{"formula": "Mg4NbRh5", "sg": "P4/mmm", "case": "vanadium substituting for Nb, 1 in every 4 substituted", "xc": "SevenNet-0 (machine-learned potential)", "ΔE_sub [eV]": 0.41}